DFT results

CaPdAgZn(11-20) surface (space group R3m), 6.6 Å slab / r²SCAN+SOC / work function 3.9 eV
Ta4Rh (space group I4/m) / DFT (r2SCAN) / density of states N(E) averaged over approximately EF ± 0.2 eV 0.638 states/eV per atom
Sc4Ge3 (space group I-43d), Si atom occupying a Ge lattice site (SiGe), site fraction 1/12 / TM (remark: doubtful: the average over energy may be far from the value at the Fermi level itself, and can even change the other way) / density of states N(E) averaged over approximately EF ± 0.4 eV 0.507 states/eV per atom
Ba6O5F (space group C2/m) / DFT (r2SCAN) / density of states N(E) averaged over approximately EF ± 0.4 eV 0.184 states/eV per atom
In2TeSe (space group P6_3mc), two-dimensional (2D) nanosheet, N = 2 layers / vdW-DF2 / cleavage energy 0.2 J/m²
Zr3TiSb2As2 (space group P3m1) / v2-sregTM / density of states N(E) averaged over approximately EF ± 0.4 eV 0.379 states/eV per atom
Cr4NiGaS8 (space group F-43m), neutral S-on-Cr antisite (SCr), 28-atom simulation cell / PBEsol+DMFT / highest long-lived on-site d-electron moment in the paramagnetic (PM) phase 2.998 μ_B / largest unscreened (instantaneous) d-shell local moment 3.248 μ_B
cubic YSn3(1 1 1) surface, 8.0 Å slab / DFT (r2SCAN) / work function 4.0 eV
TaNbAgS4 (space group P3m1) / rVV10 / formation energy per atom -1.0 eV/atom
Zr2ZnN (space group R-3m), (11-20) surface, 8.1 Å film / hybrid DFT (HSE06) (remark: doubtful: it includes the strain energy of another functional's geometry) / surface energy σ 2.0 J/m²
In2V2O7 (space group C2/m), Pb atom occupying an In lattice site (Pb_In), 25% Pb substitution / DFT (PBEsol) / M_tot per cell 3 μ_B / highest spin magnetic moment among all atomic sites 0.652 μ_B
Hg5S3Se2(1 0 0) surface (space group C2), 4.7 Å slab / PET-OMat-S (machine-learned potential) / surface energy σ 0.2 J/m²